First-principles data

formula; symmetry; case; method; result
ordered Hg0.4Zn0.6Se0.8Te0.2; R3m; pressurized to 6 GPa; DFT-r2SCAN; calculated lowest direct band-gap energy E_dir 0.275 eV
ordered HfSe0.5S0.5; Imma; -; DFT-HSE06; calculated Eg 0.00 eV
Ti3Co2Cu; P-3m1; -; MS1; net magnetic moment μ 0.17 Bohr magnetons per atom
Ta4AlW5; P4/mmm; +1% biaxial strain in the (001) plane; DFT-HSE06; "DOS within ~0.2 eV of EF 0.571 states/eV per atom; strain-induced change in total energy 4.028 meV atom⁻¹; average in-plane stress (σxx + σyy)/2 (tensile > 0) 3.995 GPa"